K4LiAg3Ti2S8 (P1) | r2SCAN | mean distance from Li to its 3 nearest neighbours 2.454 Å